First-principles data

Within harmonic transition-state theory on RPBE//rev-vdW-DF2, the elementary step MoCl$_{5}$* + B* → MoCl$_{4}$* + BCl* on Mo(110) (remark: a lower path, on which other bonds change too, may exist; only an estimate, as no saddle converged) is found to have a log10 of the forward rate constant in site⁻¹ s⁻¹ at 200 °C and unit coverages of 5.6, a log10 of the forward rate constant in site⁻¹ s⁻¹ at 300 °C and unit coverages of 6.9, a log10 of the forward rate constant in site⁻¹ s⁻¹ at 400 °C and unit coverages of 7.9 and a log10 of the reverse reaction rate per site in s⁻¹ at unit coverages and 300 °C of -1.9.